DFT results

r2SCAN+rVV10 run on LiCl(100) on a KBr(100) substrate finished: ideal work of separation = 0.198 J/m², shortest interfacial contact distance = 2.67 Å, interface dipole potential step ΔV = 0.186 eV
DFT (r2SCAN) run on amorphous MgTiO3 on GaN (remark: a learned potential made the glass) finished: volumetric mass density of the gate dielectric = 3.36 g/cm3, ion-clamped dielectric constant of the insulator = 3.92
r2SCAN+rVV10 with HSE06 band edges run on KF(100)/InN(11-20) heterojunction finished: VBO (KF relative to InN) = -4.00 eV, CBO (KF relative to InN) = 3.71 eV
r2SCAN+rVV10 run on PbCl2(001) on a KLuS2(0001) substrate finished: ideal work of separation = 0.630 J/m², shortest interfacial contact distance = 2.59 Å, interface dipole potential step ΔV = 3.40 eV
HSE06 with spin–orbit coupling run on GaAs1−xPx (x = 0.0625)/InxAl1−xP (x = 0.25) heterojunction, strained to GaAs (001) finished: CBO (In0.25Al0.75P relative to GaAs0.9375P0.0625) = -0.109 eV, VBO (GaAs0.9375P0.0625 relative to In0.25Al0.75P) = 0.804 eV, calculated band gap of GaAs0.9375P0.0625 = 1.35 eV, calculated band gap of In0.25Al0.75P = 2.05 eV
HSE06 with spin–orbit coupling run on InxGa1−xN (x = 0.25)/InxAl1−xN (x = 0.0625) heterojunction, strained to In0.08Ga0.92N (0001) finished: CBO (In0.0625Al0.9375N relative to In0.25Ga0.75N) = 1.60 eV, calculated band gap of In0.25Ga0.75N = 2.30 eV, calculated band gap of In0.0625Al0.9375N = 4.55 eV
r2SCAN+rVV10 run on TaSe2/monolayer MoTe2 finished: work of adhesion W_adh for rigid separation = 0.342 J/m², monolayer–substrate separation = 3.46 Å, WF of the contact = 5.62 eV, sheet-induced vacuum level shift = -0.558 eV
r2SCAN+rVV10 with HSE06 band edges run on Cu3Au(111)/monolayer PtTe2 (remark: this method failed a lab check: a barrier's change between two contacts, against spectra) finished: electron barrier height = 0.776 eV, hole barrier height = -0.125 eV
r2SCAN+rVV10 with HSE06 band edges run on NiAs(10-10) deposited on InGaP2(100) [zincblende (110)] (remark: this method failed a lab check: a barrier's change between two metals on one substrate) finished: electron barrier height = 0.966 eV, hole barrier height = 0.815 eV
r2SCAN+rVV10 run on Pm-3m BaMoO3(110) on F-43m ZnSe(110) finished: shortest interfacial contact distance = 2.01 Å, interface dipole potential step ΔV = -0.879 eV
HSE06 with r2SCAN's spin-orbit shift run on 2D heterostructure PtS2/HfSe2 finished: calculated band gap of HfSe2 = 1.13 eV, calculated band gap of PtS2 = 2.62 eV
r2SCAN+rVV10 run on LaSc26Bi13 (Amm2, No. 38) finished: ΔE_f = -0.7 eV atom⁻¹